We ran HSE06 hybrid DFT on Ge on Si's site next to Zn on Si's site in diamond cubic Si in Fd-3m (charge +1, spin 3/2, about C3v symmetry, nucleus: Si with 3 Si at 2.35 to 2.36 Å and 1 Ge at 2.39 Å, 3.95 Å from the atom with the most spin, mean of 3 alike) (remark: the ground state is unsure; probably depends on the cell's size; sensitive to the k-mesh) and found that its N↑ − N↓ in the atom's Voronoi cell is 0.043 electrons, its p-projected spin magnetization within the atom's PAW sphere is 0.016 electrons and its d contribution to the site's PAW-sphere spin magnetisation is 0.003 electrons.